{"formula": "tetragonal Mn2GeS4", "sg": "I-42m, tetragonal", "xc": "vdW-DF-cx", "remark": "doubtful: it includes the strain energy of another functional's geometry", "formation energy [eV/atom]": -0.53}
{"formula": "trigonal SnSi3CGe3", "sg": "P3m1, trigonal", "xc": "GGA-PBEsol", "elastic constant C33 [GPa]": 211.4, "elastic constant C44 [GPa]": 45.14, "Poisson's ratio (Hill average)": 0.232, "Vickers hardness (empirical estimate) [GPa]": 8.652, "longitudinal speed of sound in a polycrystal [km/s]": 6.014, "transverse speed of sound in a polycrystal [km/s]": 3.553}
{"formula": "trigonal In8P7As", "sg": "P3m1, trigonal", "xc": "GFN1-xTB (tight binding)", "volume [Å³/atom]": 26.8}
{"formula": "orthorhombic scandium disilicide", "sg": "Cmcm, orthorhombic", "xc": "r²SCAN", "density of states within about 0.2 eV of the Fermi level [states/eV per atom]": 0.361}
{"formula": "rhombohedral strontium cadmium oxide (SrCdO2)", "sg": "R-3m, rhombohedral", "xc": "GGA-PBEsol", "volume [Å³/atom]": 14.6}
{"formula": "tetragonal Ti-Zr-Cu compound TiZrCu2", "sg": "P4mm, tetragonal", "case": "on the lattice of HfZrCu2", "xc": "HSE", "lowest optical phonon at the zone centre (negative if imaginary) [cm⁻¹]": 133.6}
{"formula": "monoclinic scandium orthotantalate", "sg": "C2/c, monoclinic", "case": "-2.4% biaxial strain in the (001) plane", "xc": "HSE", "volume [Å³/atom]": 10.7}
{"formula": "Ti2ZnN MAX phase", "case": "+1.2% uniaxial strain along [1-100]", "xc": "r²SCAN", "lattice constant c [Å]": 13.28, "density [g/cm³]": 5.550, "mean distance to the nearest neighbour [Å]": 2.251, "shortest distance from N to its first shell of neighbours [Å]": 2.066, "longest distance from N to its first shell of neighbours [Å]": 2.081, "mean transverse strain [%]": -0.246}
{"formula": "Ga3P2As", "sg": "C2/m", "xc": "HSE", "calculated band gap [eV]": 1.18}
{"formula": "tetragonal copper aluminum tin selenide (CuAlSnSe4)", "sg": "I-4, tetragonal", "case": "-1% biaxial strain in the (001) plane", "experiment": "unstrained CuAlSnSe4 (tetragonal): band gap 1.9 eV", "xc": "DD-RSH-CAM", "calculated band gap [eV]": 2.09}
{"formula": "orthorhombic TiTeS2", "sg": "Pmn21, orthorhombic", "xc": "r2SCAN+D3(BJ)", "volume [Å³/atom]": 21.0}
{"formula": "cubic Ba-Sr-Mg compound BaSrMg", "sg": "F-43m, cubic", "xc": "PET-MAD-S 1.6 (machine-learned potential)", "remark": "without LO-TO splitting", "highest zone-center phonon frequency [cm-1]": 146}